r2SCAN meta-GGA gives HfCo2Al5 (I4/mmm) a computed bandgap energy of 0.00 eV. r2SCAN meta-GGA gives a neutral Ru interstitial in TaRu3B (Pm-3m) (40-atom cell) a D(E) averaged from about 0.4 eV below to about 0.4 eV above E_F of 0.379 states/eV per atom. HSE06 hybrid DFT gives Nb4BSi (P4/mcc) a D(E) averaged from about 0.4 eV below to about 0.4 eV above E_F of 0.356 states/eV per atom. WC predicts that a neutral Pt monovacancy (site 1 of 4) in Pt9Zn2In (P4/mmm) (24-atom cell) has a D(E) averaged from about 0.4 eV below to about 0.4 eV above E_F of 0.793 states/eV per atom. HSEsol gives ZrPtGe (P6_3mc) a D(E) averaged from about 0.4 eV below to about 0.4 eV above E_F of 0.198 states/eV per atom. DFT (PBEsol) predicts that a neutral Al vacancy in TlAlF4 (C2/c) (24-atom cell, from the pure elements) has a ΔE_f of 11.36 eV. DFT (PBEsol) predicts that the Cs2Sb(0 1 0) surface (Pnma) (9.5 Å film) has a surface formation energy of 0.25 J/m^2. DFT (PBEsol) predicts that Bi replacing Se (next to 3 Ga) in a sheet of GaAlSe2 (12.5% Bi) (remark: doubtful) has an E_vac − E_F of 4.91 eV. PET-OMat-S (machine-learned potential) gives TaNi2Zn (P4/mmm) an isotropic shear modulus μ (Hill approximation) of 64.13 GPa, an E_VRH of 170.9 GPa, a VRH Poisson's ratio of 0.333, a speed of sound (longitudinal, polycrystalline) of 4.729 km/s, a speed of sound (shear waves, polycrystal) of 2.368 km/s and an elastic Debye temperature θ_D of 334.6 K. r2SCAN meta-GGA predicts that the MnFeAs(1 1 0) surface (F-43m) (9.6 Å film) (remark: doubtful) has a magnetic moment per atom of 1.28 μ_B/atom. r2SCAN meta-GGA predicts that Ga8AlInAs2P8 (C2) has a density ρ of 4.288 g/cc, an average nearest-neighbor distance ⟨d_NN⟩ of 2.383 Å, an a of 5.538 Å, a b lattice parameter of 27.71 Å, a lattice parameter c of 5.536 Å and a β angle of the conventional unit cell of 90.01 deg. HSE06+D3 predicts that Hf3Se4Te2 (C2/m) has an avg. interlayer spacing of 6.558 Å.